## Hf3ZrN4 (space group P-6m2)
r²SCAN results
net magnetic moment: 0.0 μB/atom

## Cu5S4 (space group P3m1)
r²SCAN results
net magnetic moment: 0.0 μB/atom

## Zn2Ir2La (space group P4/mmm)
r²SCAN results
net magnetic moment: 0.0 μB/atom

## Sc2Ba3O6 (space group I4/mmm)
r²SCAN results
net magnetic moment: 0.0 μB/atom

## MnLaSbO6 (space group P312)
r²SCAN+U results
net magnetic moment: 0.0 μB/atom

## ordered In2Se0.5S2.5 (space group Pmmn)
r²SCAN+rVV10 results
net magnetic moment: 0.0 μB/atom

## Co3NaO6 (space group C2)
r²SCAN+U results
net magnetic moment: 0.0 μB/atom

## WHf15O32 (space group P1)
r²SCAN results
remark: the magnetic order is undecided
net magnetic moment: 0.0 μB/atom